First-principles data

α-cristobalite SiO2(101) slab bearing 4.9 single silanols (≡Si-OH) per square nanometer of surface, band of the skeletal bend at CH bonded to two C and Hf (mixed with the bend of CH bonded to two C and Hf; skeletal bend at HfH bonded to five C, N and O; the higher in wavenumber of 2 such; 2 modes per cell) at the reacting site after the step O-Hf(C5H5)(NMe2)2* → O-HfH(C5H5)(NMe2)* + MeN=CH2 (earlier: HfCp(NMe2)3 binds at O-H and loses NMe2 as HNMe2), 1.6 nm² surface cell by r2SCAN+rVV10 (remark: the product may have lower forms) → proportion of the band due to the named motion 49 %
Si(001)-2×1 with adsorbed H on all spectator sites, band of the twist of GeH2 bonded to two Si (mixed with the wag of GeH2 bonded to two Si; one mode per cell) at the reacting site before the step Cl* + H* → HCl(g) (with one atom from each of two neighbouring top atoms that aren't dimerised (GeH-Cl and GeH-H); each site atom also has an outer H), 2.4 nm² surface cell by r2SCAN+rVV10 → proportion of the band due to the named motion 78 %
NH2/NH-terminated β-Si3N4(0001) (6.0 NH2 nm⁻², 6.0 NH nm⁻²), band of the Si-C stretch of CH3 bonded to Si (mixed with the rock of CH3 bonded to Si; bend of NH bonded to two Si; one mode per cell) at the reacting site after the step N-H* + SiMe3Cl → N-SiMe3* + HCl, 1.5 nm² surface cell by r2SCAN+rVV10 (remark: the product may have lower forms; less sure, as it couples to atoms that were held) → proportion of the band due to the named motion 29 %
clean AlN(10-10), band of the twist of NH2 bonded to Al and N (mixed with the rock of NH2 bonded to Al and N; one mode per cell) at the reacting site after the step N2H4(g) → N2H3* + H* (at two bonded surface atoms (bare Al and bare N)), 1.2 nm² surface cell by r2SCAN+rVV10 (remark: the product may have lower forms) → proportion of the band due to the named motion 71 %
hydroxylated α-Al2O3(0001) slab bearing 15.3 bridging OH per square nanometer of surface, band of the skeletal bend at Al bonded to six O (mixed with the Al-O stretch of OH bonded to two Al and Mo; Al-O stretch of O bonded to two Al and Mo; one mode per cell) at the reacting site after the step O-H* + O-MoF5* → (O)2MoF4* + HF (earlier: MoF6 binds at O-H and loses F as HF), 1.4 nm² surface cell by r2SCAN+rVV10 (remark: the product may have lower forms; less sure, as it couples to atoms that were held) → proportion of the band due to the named motion 21 %
clean Ru(0001), band of the skeletal bend at C bonded to two C and N (mixed with the skeletal bend at CH bonded to two C and Ru; the 2nd highest in wavenumber of 3 such; one mode per cell) at the reacting site after the step aniline → NHPh* + H* (aniline dissociates at a bond to H), 1.0 nm² surface cell by r2SCAN+rVV10 (remark: the product may have lower forms) → proportion of the band due to the named motion 31 %
hydroxylated monoclinic HfO2(-111) slab carrying 2.3 bridging and 2.3 terminal OH groups per square nanometer, band of the skeletal bend at Mo bonded to five C and O (mixed with the skeletal bend at C bonded to Mo and O; skeletal bend at O bonded to C and Hf; the 2nd highest in wavenumber of 3 such; 2 modes per cell) at the reacting site after the step Mo(CO)6 → Mo(CO)5* + CO, 1.3 nm² surface cell by r2SCAN+rVV10 (remark: the product may have lower forms) → proportion of the band due to the named motion 47 %
fluorinated hexagonal La2O3(0001), with 15.0 F per nm², band of the skeletal bend at La bonded to five F and three O (mixed with the antisymmetric La-F stretch of F bonded to three La; skeletal bend at La bonded to six F and two O; the lower in wavenumber of 2 such; one mode per cell), 1.2 nm² surface cell by r2SCAN+rVV10 (remark: one of several forms of this termination) → proportion of the band due to the named motion 23 %